The (010) surface plane of CsK₂Cl₃ (Immm) (6.6-Å-thick slab) was studied in DFT (r2SCAN), where its surface energy equals 0.11 J/m2.